According to r2SCAN on HSE06 geometries, a Cr dopant on a Si site in low quartz (SiO2) (charge -1, spin 3/2, about C2 symmetry, nucleus: O with 2 Si at 1.61 to 1.62 Å, 3.76 Å from the atom with the most spin, mean of 2 alike) (remark: in a test radical the isotropic part was over 25% off the all-electron value) has an isotropic ¹⁷O hyperfine coupling a of -0.47 MHz and an axial ¹⁷O hyperfine coupling b (A∥ = a + 2b) of -0.19 MHz.
According to PBEsol on HSE06 geometries, Mg on Hf's site next to N on O's site in monoclinic HfO2 (space group P21/c) (charge +2, spin 1/2, on the O site with 3 Hf at a mean 2.08 Å, about C1 symmetry, nucleus: O with 1 N at 1.36 Å and 2 Hf at 2.15 to 2.26 Å, 1.36 Å from the atom with the most spin) has an isotropic ¹⁷O hyperfine coupling a of -4.71 MHz, an axial ¹⁷O hyperfine coupling b (A∥ = a + 2b) of -24.0 MHz, a quadrupole coupling eQVzz/h of ¹⁷O of -10.8 MHz and a net spin on the atom (in its Voronoi cell) of 0.143 electrons.